Simulation summary

[r2SCAN] Zn4Li7NaSe4S4 (P3m1, no. 156): density = 3.52 g/cm³, energy above competing phases = 21 meV/atom, cohesive energy = 3.21 eV/atom
[linear response in r2SCAN] antiperovskite InSc3B (Pm-3m, no. 221), spin-orbit: if heavy: electron-phonon coupling λ = 0.61
[r2SCAN] Sc2TaCo3 intermetallic (Cmmm, no. 65): largest atomic moment = 1.35 μB, magnetisation = 0.28 T, size of the spin polarisation at Fermi level = 60 %, lead of parallel spins over the best other order = 69 meV per magnetic atom
[r2SCAN+U] CaThV2O8 (I-4m2): share of the heat-carrying phonons' scattering that is by four-phonon collisions at 300 K by the Boltzmann equation in r2SCAN+U = 6.6 %
[HSE06] InTl3Sb2Te2Se4 (P3m1, no. 156): calculated least direct gap = 0.23 eV
[isotropic Eliashberg theory in r2SCAN] Ti5Si3 (P63/mcm), spin-orbit: if heavy: superconducting temperature by isotropic Eliashberg theory in r2SCAN, with any correction for spin-orbit coupling = 0.0 K
[r2SCAN] Sc2Hf5O13 (scandium hafnium oxide) (R3, no. 146): energy of formation = -3.77 eV/atom
[HSE06] Al2Si5C5N2 (R3m, no. 160): calculated least direct gap = 2.88 eV
[PBEsol] BaAg8 (Cmcm): lowest optical vibration at Γ = 28 cm⁻¹, highest vibration at Γ, without the longitudinal shift = 202 cm⁻¹, frequency of Ba in step with its own copies = 56 cm⁻¹
[r2SCANh] Bi2ZrTiO7 (bismuth zirconium titanium oxide) (P1, no. 1): net moment = 0.00 μB/atom
[r2SCAN, from the optical spectrum] Na4RuSi (P4/nmm): plasma energy of the free electrons = 3.81 eV
[r2SCAN+U] Li3NbO4 (I-42m): calculated band gap = 5.84 eV
[r2SCAN+rVV10] monoclinic silicon arsenide: bulk modulus = 33 GPa
[r2SCAN with the gap of HSE06, with independent particles] BiGeSbO6 (P312), gap: HSE06, wavelength: 193, period: 100, width: 30, height: 150: film's refractive index n at 193 nm = 2.43, film's extinction coefficient k at 193 nm = 1.01
[r2SCAN+rVV10] LaBN2 (P21): density = 5.68 g/cm³, energy above competing phases = 48 meV/atom, cohesive energy = 6.60 eV/atom
[r2SCAN] Mo2VLa2TlO12 (P4/nbm, no. 125): shear modulus = 32 GPa, Young's modulus = 83 GPa